| Formula | Space group | Functional | Result |
|---|---|---|---|
| Cs1 F2 | I4/mmm | PBEsol | volume per atom 20.4 Å³/atom |
| AgHg2GaSe4 | I-42m | PET-OMAD-S (machine-learned potential) | c44 23.00 GPa; Hill-averaged Poisson ratio 0.362; isotropic aggregate VP 3.272 km/s; polycrystalline transverse sound velocity 1.521 km/s; Debye temperature (elastic) 171.1 K |